Calculated properties

We ran RPBE on r²SCAN geometries on Ag impurity in platinum dialuminide [Fm-3m, no. 225] (chemical potentials bounded by the elemental phases or spontaneous vacancy formation, competing compounds not considered) (remark: the same calculation in r2SCAN missed its lab check) and found that its equilibrium activation energy of diffusion by Al vacancies, from its most stable site (Pt-rich) is 1.64 eV and its equilibrium activation energy of diffusion by Al vacancies, from its most stable site (Al-rich) is 4.54 eV. We ran r2SCAN on Co impurity in niobium trialuminide [I4/mmm, no. 139] (chemical potentials bounded by the elemental phases or spontaneous vacancy formation, competing compounds not considered) (remark: this method missed its lab check) and found that its equilibrium activation energy of diffusion by Al vacancies, from its most stable site (Nb-rich) is 3.18 eV and its equilibrium activation energy of diffusion by Al vacancies, from its most stable site (Al-rich) is 4.89 eV. We ran optB86b-vdW on r²SCAN geometries on dissolved In in AuAl2 [Fm-3m] (rich limits set by the pure elements or spontaneous vacancies, ignoring other compounds) (remark: the same calculation in r2SCAN missed its lab check) and found that its equilibrium activation energy of diffusion by Al vacancies, from its most stable site (Au-rich) is 1.81 eV and its equilibrium activation energy of diffusion by Al vacancies, from its most stable site (Al-rich) is 2.47 eV. We ran r2SCAN on dissolved Bi in Al3Sc [Pm-3m] (rich limits set by the pure elements or spontaneous vacancies, ignoring other compounds) (remark: this method missed its lab check) and found that its equilibrium activation energy of diffusion by Al vacancies, from its most stable site (Al-rich) is 2.20 eV and its equilibrium activation energy of diffusion by Al vacancies, from its most stable site (Sc-rich) is 1.54 eV.